{"formula": "amorphous Ge29Sb7Te64", "xc": "r2SCAN+rVV10", "remark": "a learned potential made the glass", "harmonic vibrational heat capacity per unit mass at 500 K [J/(g K)]": 0.222, "harmonic vibrational heat capacity per unit mass at 600 K [J/(g K)]": 0.223}
{"formula": "a-Hf₀.₅Mg₀.₂₆Al₀.₂₄OxNy (N/(N+O) = 0.5)", "xc": "r2SCAN+rVV10", "remark": "a learned potential made the glass", "harmonic vibrational heat capacity per unit mass at 100 K [J/(g K)]": 0.132, "harmonic vibrational heat capacity per unit mass at 150 K [J/(g K)]": 0.203, "harmonic vibrational heat capacity per unit mass at 200 K [J/(g K)]": 0.263, "harmonic vibrational heat capacity per unit mass at 250 K [J/(g K)]": 0.308, "harmonic vibrational heat capacity per unit mass at room temperature [J/(g K)]": 0.343, "harmonic vibrational heat capacity per unit mass at 400 K [J/(g K)]": 0.387}
{"formula": "a-As₃₄Ga₂₄Se₄₂", "xc": "r2SCAN+rVV10", "remark": "a learned potential made the glass", "harmonic vibrational heat capacity per unit mass at 100 K [J/(g K)]": 0.222, "harmonic vibrational heat capacity per unit mass at 150 K [J/(g K)]": 0.270, "harmonic vibrational heat capacity per unit mass at 200 K [J/(g K)]": 0.294, "harmonic vibrational heat capacity per unit mass at 250 K [J/(g K)]": 0.306, "harmonic vibrational heat capacity per unit mass at room temperature [J/(g K)]": 0.313, "harmonic vibrational heat capacity per unit mass at 400 K [J/(g K)]": 0.321}
{"formula": "a-Si₀.₄₉Al₀.₃₄Mg₀.₁₇O₁.₆₆", "xc": "r2SCAN+rVV10", "remark": "a learned potential made the glass", "harmonic vibrational heat capacity per unit mass at 500 K [J/(g K)]": 1.00, "harmonic vibrational heat capacity per unit mass at 600 K [J/(g K)]": 1.06}
{"formula": "amorphous Ti₀.₆Ca₀.₄ alloy", "xc": "r2SCAN", "remark": "a learned potential made the glass; the alloy has partly unmixed", "harmonic vibrational heat capacity per unit mass at 500 K [J/(g K)]": 0.546, "harmonic vibrational heat capacity per unit mass at 600 K [J/(g K)]": 0.549}
{"formula": "a-In₀.₅₁Zn₀.₄₉O₁.₂₅₅", "xc": "r2SCAN+rVV10", "remark": "a learned potential made the glass", "harmonic vibrational heat capacity per unit mass at 500 K [J/(g K)]": 0.466, "harmonic vibrational heat capacity per unit mass at 600 K [J/(g K)]": 0.478}
{"formula": "a-Si₀.₆₂P₀.₂Zn₀.₁₈O₁.₉₂", "xc": "r2SCAN+rVV10", "remark": "a learned potential made the glass", "harmonic vibrational heat capacity per unit mass at 500 K [J/(g K)]": 0.873, "harmonic vibrational heat capacity per unit mass at 600 K [J/(g K)]": 0.928}
{"formula": "a-Si₀.₉₃La₀.₀₇OxNy (N/(N+O) = 0.63)", "xc": "r2SCAN+rVV10", "remark": "a learned potential made the glass", "harmonic vibrational heat capacity per unit mass at 500 K [J/(g K)]": 0.839, "harmonic vibrational heat capacity per unit mass at 600 K [J/(g K)]": 0.897}
{"formula": "amorphous Co₀.₇₅B₀.₂₅ alloy", "xc": "r2SCAN", "remark": "a learned potential made the glass", "harmonic vibrational heat capacity per unit mass at 100 K [J/(g K)]": 0.220, "harmonic vibrational heat capacity per unit mass at 150 K [J/(g K)]": 0.319, "harmonic vibrational heat capacity per unit mass at 200 K [J/(g K)]": 0.382, "harmonic vibrational heat capacity per unit mass at 250 K [J/(g K)]": 0.422, "harmonic vibrational heat capacity per unit mass at room temperature [J/(g K)]": 0.449, "harmonic vibrational heat capacity per unit mass at 400 K [J/(g K)]": 0.481}
{"formula": "amorphous Fe79B14Co7", "xc": "r2SCAN", "remark": "a learned potential made the glass; some cells are partly ordered", "harmonic vibrational heat capacity per unit mass at 100 K [J/(g K)]": 0.236, "harmonic vibrational heat capacity per unit mass at 150 K [J/(g K)]": 0.332, "harmonic vibrational heat capacity per unit mass at 200 K [J/(g K)]": 0.388, "harmonic vibrational heat capacity per unit mass at 250 K [J/(g K)]": 0.421, "harmonic vibrational heat capacity per unit mass at room temperature [J/(g K)]": 0.442, "harmonic vibrational heat capacity per unit mass at 400 K [J/(g K)]": 0.467}
{"formula": "a-Al₀.₇₂Hf₀.₁₂Zr₀.₀₉Y₀.₀₇O₁.₆₀₅", "xc": "r2SCAN+rVV10", "remark": "a learned potential made the glass", "harmonic vibrational heat capacity per unit mass at 100 K [J/(g K)]": 0.177, "harmonic vibrational heat capacity per unit mass at 150 K [J/(g K)]": 0.296, "harmonic vibrational heat capacity per unit mass at 200 K [J/(g K)]": 0.400, "harmonic vibrational heat capacity per unit mass at 250 K [J/(g K)]": 0.482, "harmonic vibrational heat capacity per unit mass at room temperature [J/(g K)]": 0.547, "harmonic vibrational heat capacity per unit mass at 400 K [J/(g K)]": 0.633}
{"formula": "a-Si₀.₈₅Mg₀.₁₅OxNy (N/(N+O) = 0.5)", "xc": "r2SCAN+rVV10", "remark": "a learned potential made the glass", "harmonic vibrational heat capacity per unit mass at 100 K [J/(g K)]": 0.214, "harmonic vibrational heat capacity per unit mass at 150 K [J/(g K)]": 0.372, "harmonic vibrational heat capacity per unit mass at 200 K [J/(g K)]": 0.512, "harmonic vibrational heat capacity per unit mass at 250 K [J/(g K)]": 0.631, "harmonic vibrational heat capacity per unit mass at room temperature [J/(g K)]": 0.730, "harmonic vibrational heat capacity per unit mass at 400 K [J/(g K)]": 0.878}
{"formula": "a-Ge₃₅Sb₁₄Se₅₁", "xc": "r2SCAN+rVV10", "remark": "a learned potential made the glass", "harmonic vibrational heat capacity per unit mass at 100 K [J/(g K)]": 0.216, "harmonic vibrational heat capacity per unit mass at 150 K [J/(g K)]": 0.255, "harmonic vibrational heat capacity per unit mass at 200 K [J/(g K)]": 0.273, "harmonic vibrational heat capacity per unit mass at 250 K [J/(g K)]": 0.282, "harmonic vibrational heat capacity per unit mass at room temperature [J/(g K)]": 0.288, "harmonic vibrational heat capacity per unit mass at 400 K [J/(g K)]": 0.294}
{"formula": "amorphous Pb42Ge25Bi21Nb12 oxide", "xc": "r2SCAN+rVV10", "remark": "a learned potential made the glass", "harmonic vibrational heat capacity per unit mass at 100 K [J/(g K)]": 0.151, "harmonic vibrational heat capacity per unit mass at 150 K [J/(g K)]": 0.198, "harmonic vibrational heat capacity per unit mass at 200 K [J/(g K)]": 0.232, "harmonic vibrational heat capacity per unit mass at 250 K [J/(g K)]": 0.256, "harmonic vibrational heat capacity per unit mass at room temperature [J/(g K)]": 0.275, "harmonic vibrational heat capacity per unit mass at 400 K [J/(g K)]": 0.298}
{"formula": "a-As₃₁Ge₁₆Se₅₃", "xc": "r2SCAN+rVV10", "remark": "a learned potential made the glass", "harmonic vibrational heat capacity per unit mass at 100 K [J/(g K)]": 0.220, "harmonic vibrational heat capacity per unit mass at 150 K [J/(g K)]": 0.266, "harmonic vibrational heat capacity per unit mass at 200 K [J/(g K)]": 0.288, "harmonic vibrational heat capacity per unit mass at 250 K [J/(g K)]": 0.300, "harmonic vibrational heat capacity per unit mass at room temperature [J/(g K)]": 0.307, "harmonic vibrational heat capacity per unit mass at 400 K [J/(g K)]": 0.315}
{"formula": "a-Sn₀.₄₃In₀.₃₃Ga₀.₂₄O₁.₇₁₅", "xc": "r2SCAN+rVV10", "remark": "a learned potential made the glass", "harmonic vibrational heat capacity per unit mass at 100 K [J/(g K)]": 0.165, "harmonic vibrational heat capacity per unit mass at 150 K [J/(g K)]": 0.245, "harmonic vibrational heat capacity per unit mass at 200 K [J/(g K)]": 0.307, "harmonic vibrational heat capacity per unit mass at 250 K [J/(g K)]": 0.354, "harmonic vibrational heat capacity per unit mass at room temperature [J/(g K)]": 0.388, "harmonic vibrational heat capacity per unit mass at 400 K [J/(g K)]": 0.431}
{"formula": "amorphous InSiSnZnOx (In:Si:Sn:Zn = 67:15:10:8)", "xc": "r2SCAN+rVV10", "remark": "a learned potential made the glass", "harmonic vibrational heat capacity per unit mass at 500 K [J/(g K)]": 0.464, "harmonic vibrational heat capacity per unit mass at 600 K [J/(g K)]": 0.479}
{"formula": "amorphous Ti60Al40 oxide", "xc": "r2SCAN+rVV10", "remark": "a learned potential made the glass", "harmonic vibrational heat capacity per unit mass at 500 K [J/(g K)]": 0.878, "harmonic vibrational heat capacity per unit mass at 600 K [J/(g K)]": 0.917}
{"formula": "a-Zn₀.₅₄In₀.₃₁Al₀.₁₅O₁.₂₃", "xc": "r2SCAN+rVV10", "remark": "a learned potential made the glass", "harmonic vibrational heat capacity per unit mass at 500 K [J/(g K)]": 0.531, "harmonic vibrational heat capacity per unit mass at 600 K [J/(g K)]": 0.547}
{"formula": "a-Sn₀.₆₆Ga₀.₃₄O₁.₈₃", "xc": "r2SCAN+rVV10", "remark": "a learned potential made the glass", "harmonic vibrational heat capacity per unit mass at 100 K [J/(g K)]": 0.165, "harmonic vibrational heat capacity per unit mass at 150 K [J/(g K)]": 0.249, "harmonic vibrational heat capacity per unit mass at 200 K [J/(g K)]": 0.315, "harmonic vibrational heat capacity per unit mass at 250 K [J/(g K)]": 0.365, "harmonic vibrational heat capacity per unit mass at room temperature [J/(g K)]": 0.402, "harmonic vibrational heat capacity per unit mass at 400 K [J/(g K)]": 0.450}
{"formula": "a-C-H (30 at.% H, balance C, 1.951 g/cm3)", "xc": "r2SCAN+rVV10", "remark": "a learned potential made the glass", "harmonic vibrational heat capacity per unit mass at 100 K [J/(g K)]": 0.195, "harmonic vibrational heat capacity per unit mass at 150 K [J/(g K)]": 0.364, "harmonic vibrational heat capacity per unit mass at 200 K [J/(g K)]": 0.546, "harmonic vibrational heat capacity per unit mass at 250 K [J/(g K)]": 0.731, "harmonic vibrational heat capacity per unit mass at room temperature [J/(g K)]": 0.914, "harmonic vibrational heat capacity per unit mass at 400 K [J/(g K)]": 1.25}
{"formula": "a-Hf₀.₇₉Y₀.₂₁OxNy (N/(N+O) = 0.08)", "xc": "r2SCAN+rVV10", "remark": "a learned potential made the glass", "harmonic vibrational heat capacity per unit mass at 500 K [J/(g K)]": 0.336, "harmonic vibrational heat capacity per unit mass at 600 K [J/(g K)]": 0.346}
{"formula": "a-Al₀.₆₁La₀.₂₅Zr₀.₁₄O₁.₅₇", "xc": "r2SCAN+rVV10", "remark": "a learned potential made the glass", "harmonic vibrational heat capacity per unit mass at 100 K [J/(g K)]": 0.191, "harmonic vibrational heat capacity per unit mass at 150 K [J/(g K)]": 0.299, "harmonic vibrational heat capacity per unit mass at 200 K [J/(g K)]": 0.388, "harmonic vibrational heat capacity per unit mass at 250 K [J/(g K)]": 0.457, "harmonic vibrational heat capacity per unit mass at room temperature [J/(g K)]": 0.510, "harmonic vibrational heat capacity per unit mass at 400 K [J/(g K)]": 0.581}
{"formula": "a-Se₃₇Si₃₄Te₂₉", "xc": "r2SCAN+rVV10", "remark": "a learned potential made the glass", "harmonic vibrational heat capacity per unit mass at 100 K [J/(g K)]": 0.196, "harmonic vibrational heat capacity per unit mass at 150 K [J/(g K)]": 0.240, "harmonic vibrational heat capacity per unit mass at 200 K [J/(g K)]": 0.268, "harmonic vibrational heat capacity per unit mass at 250 K [J/(g K)]": 0.285, "harmonic vibrational heat capacity per unit mass at room temperature [J/(g K)]": 0.297, "harmonic vibrational heat capacity per unit mass at 400 K [J/(g K)]": 0.310}
{"formula": "amorphous Ge37Te30S19Se14", "xc": "r2SCAN+rVV10", "remark": "a learned potential made the glass", "harmonic vibrational heat capacity per unit mass at 100 K [J/(g K)]": 0.205, "harmonic vibrational heat capacity per unit mass at 150 K [J/(g K)]": 0.245, "harmonic vibrational heat capacity per unit mass at 200 K [J/(g K)]": 0.266, "harmonic vibrational heat capacity per unit mass at 250 K [J/(g K)]": 0.278, "harmonic vibrational heat capacity per unit mass at room temperature [J/(g K)]": 0.285, "harmonic vibrational heat capacity per unit mass at 400 K [J/(g K)]": 0.292}
{"formula": "a-Si₀.₈₆Mg₀.₁₄O₁.₈₆", "xc": "r2SCAN+rVV10", "remark": "a learned potential made the glass", "harmonic vibrational heat capacity per unit mass at 500 K [J/(g K)]": 0.983, "harmonic vibrational heat capacity per unit mass at 600 K [J/(g K)]": 1.05}
{"formula": "amorphous Ta₀.₄W₀.₄Si₀.₂ alloy", "xc": "r2SCAN", "remark": "a learned potential made the glass", "harmonic vibrational heat capacity per unit mass at 100 K [J/(g K)]": 0.105, "harmonic vibrational heat capacity per unit mass at 150 K [J/(g K)]": 0.129, "harmonic vibrational heat capacity per unit mass at 200 K [J/(g K)]": 0.141, "harmonic vibrational heat capacity per unit mass at 250 K [J/(g K)]": 0.149, "harmonic vibrational heat capacity per unit mass at room temperature [J/(g K)]": 0.153, "harmonic vibrational heat capacity per unit mass at 400 K [J/(g K)]": 0.158}
{"formula": "a-Zn₀.₄₆Mg₀.₂₈Hf₀.₂₁In₀.₀₅O₁.₂₃₅", "xc": "r2SCAN+rVV10", "remark": "a learned potential made the glass", "harmonic vibrational heat capacity per unit mass at 100 K [J/(g K)]": 0.188, "harmonic vibrational heat capacity per unit mass at 150 K [J/(g K)]": 0.279, "harmonic vibrational heat capacity per unit mass at 200 K [J/(g K)]": 0.348, "harmonic vibrational heat capacity per unit mass at 250 K [J/(g K)]": 0.399, "harmonic vibrational heat capacity per unit mass at room temperature [J/(g K)]": 0.436, "harmonic vibrational heat capacity per unit mass at 400 K [J/(g K)]": 0.481}
{"formula": "amorphous Cu₆₇W₃₃ alloy", "xc": "r2SCAN", "remark": "a learned potential made the glass; the alloy has partly unmixed; some cells are partly ordered", "harmonic vibrational heat capacity per unit mass at 500 K [J/(g K)]": 0.237, "harmonic vibrational heat capacity per unit mass at 600 K [J/(g K)]": 0.238}
{"formula": "a-Al₀.₃₇Ta₀.₃₅Hf₀.₂₈O₁.₉₉", "xc": "r2SCAN+rVV10", "remark": "a learned potential made the glass", "harmonic vibrational heat capacity per unit mass at 100 K [J/(g K)]": 0.134, "harmonic vibrational heat capacity per unit mass at 150 K [J/(g K)]": 0.204, "harmonic vibrational heat capacity per unit mass at 200 K [J/(g K)]": 0.262, "harmonic vibrational heat capacity per unit mass at 250 K [J/(g K)]": 0.307, "harmonic vibrational heat capacity per unit mass at room temperature [J/(g K)]": 0.342, "harmonic vibrational heat capacity per unit mass at 400 K [J/(g K)]": 0.389}
{"formula": "a-Sn₀.₆₈Zn₀.₃₂O₁.₆₈", "xc": "r2SCAN+rVV10", "remark": "a learned potential made the glass", "harmonic vibrational heat capacity per unit mass at 500 K [J/(g K)]": 0.467, "harmonic vibrational heat capacity per unit mass at 600 K [J/(g K)]": 0.482}
{"formula": "a-In₂₀Si₂₉Te₅₁", "xc": "r2SCAN+rVV10", "remark": "a learned potential made the glass", "harmonic vibrational heat capacity per unit mass at 500 K [J/(g K)]": 0.252, "harmonic vibrational heat capacity per unit mass at 600 K [J/(g K)]": 0.254}